Within DD-PBE0 on HSE06 geometries, P at the Si position (P_Si) in quartz (SiO2) in P3221 (charge 0, spin 1/2, about C2 symmetry, nucleus: O with 1 Si at 1.62 Å and 1 P at 1.67 Å, 1.67 Å from the atom with the most spin, mean of 2 alike) (remark: this charge is never the stable one) is found to have an isotropic ¹⁷O hyperfine coupling a of -150 MHz, an axial ¹⁷O hyperfine coupling b (A∥ = a + 2b) of -29.5 MHz, a quadrupole coupling eQVzz/h of ¹⁷O of -6.28 MHz and a net spin on the atom (in its Voronoi cell) of 0.177 electrons.